## TiO$_2$ in the rutile structure, (111) film clamped to the lattice of RuO2, space group Cm, the ideal rutile cell's axes a ≤ b
PBEsol results
remark: not checked against measurements; its symmetry isn't settled
lattice constant a: 4.539 Å
lattice constant b: 4.539 Å
lattice constant c: 2.971 Å
volume per formula unit: 30.59 Å³
largest deviation of a cell angle from 90°: 1.8 degrees

## rock salt AlN with B on 6.25% of the cation sites, stress-free, one quasi-random Al45B3N48 cell
PBEsol results
remark: not checked against measurements
lattice constant a: 4.048 Å